Calculated properties

Within HSE, the (001) surface of Pt2Au2Cu3 [P-1] (12.3 Å film) is found to have a calculated E_gap of 0.00 eV.

Within HSE, the (001) facet of Y-Pt-Al compound Y2Pt6Al [C2/m, #12] (6.0 Å film) (remark: doubtful: it includes the strain energy of another functional's geometry) is found to have a specific surface energy of 0.87 J/m^2.

The S_N defect (site 1 of 4) in Ti5HfN4O6 [Cm, #8] (1 in 12) was studied in HSE, where its calculated width of the largest electronic gap close to EF equals 2.574 eV and its calculated occupied-unoccupied gap equals 0.000 eV.

Sc6O4N [C2, #5] was studied in GGA-PBEsol, where its speed of sound (longitudinal, polycrystalline) equals 8.357 km/s, its speed of sound (shear waves, polycrystal) equals 4.893 km/s and its elastic-constant Debye temperature TD equals 707.2 K.

Within r2SCAN+rVV10, Ir substituting for Pd in SrPdPO5 [C2/c] (1 in 4) is found to have a DOS near EF (about ±0.4 eV) of 0.094 states/eV per atom, a spin polarization ratio near the Fermi energy of -6.94 %, a net μ_spin per cell of 0.996 Bohr magnetons and a maximum local spin moment of 0.274 Bohr magnetons.

ScLu3H4O4Se4 [Cm, #8] was studied in GGA-PBEsol, where its electron effective mass m* equals 1.20 mₑ.

The Mo_Bi defect (site 2 of 2) in rhombohedral barium bismuthate [R-3, #148] (1 in 6) was studied in r2SCAN+rVV10 (remark: doubtful: it includes the strain energy of another functional's geometry), where its ΔE_sub equals -4.40 eV.

The H_i^× defect in CdZn6O7 (cadmium zinc oxide) [C2, #5] (28-atom cell, from the pure elements) was studied in GAM (remark: doubtful: it includes the strain energy of another functional's geometry), where its ΔEf equals 1.20 eV.

Within r2SCAN+rVV10, P substituting for O (next to 2 Ge) in Ba2CuGe2O7 [P-421m] (1 in 28) is found to have a ΔE_sub of 5.74 eV.

The Al_Mg defect in MgHg2Zn2Te5 (magnesium mercury zinc telluride) [I-4m2, #119] (1 in 5) was studied in optB88-vdW (remark: doubtful: it includes the strain energy of another functional's geometry), where its ΔE_sub equals 1.13 eV.

Within HSE, a neutral F interstitial in CsLiHgF6 [P312] (27-atom cell) (remark: doubtful: the cells may differ in a second way, such as a distortion that only some of them made, so their differences needn't come from the stated change) is found to have a DOS near EF (about ±0.4 eV) of 0.287 states/eV per atom.

Measurements on undoped Ag2CO3 (monoclinic, P21/m) find a band gap of 2.5 eV. Within r2SCAN+D3(BJ)-ATM, Se substituting for C in Ag2CO3 [P21/m] (1 in 6) is found to have a calculated width of the largest electronic gap close to EF of 1.006 eV and a calculated occupied-unoccupied gap of 1.006 eV.

Within r2SCAN+D3(BJ), the (100) facet of Ta4AlGe (tantalum aluminum germanide) [I422, #97] (6.2 Å film) is found to have a specific surface energy of 3.36 J/m^2.

Within MACE-MPA-0 (machine-learned potential), the Al_Si defect in CaFe2Si2 (calcium iron silicide) [I4/mmm, #139] (1 in 10) is found to have a ΔE_sub of 1.27 eV.

Within GGA-PBEsol, the Y_Co^× defect in YTaCo4B4 (yttrium tantalum cobalt boride) [P4/mmm, #123] (40-atom cell, from the pure elements) is found to have a ΔEf of 5.12 eV.

Within HSE, the Ba-Sr-Pd compound BaSr2Pd [Cmcm, #63] (remark: doubtful: it includes the strain energy of another functional's geometry) is found to have an enthalpy of formation of -0.39 eV/atom.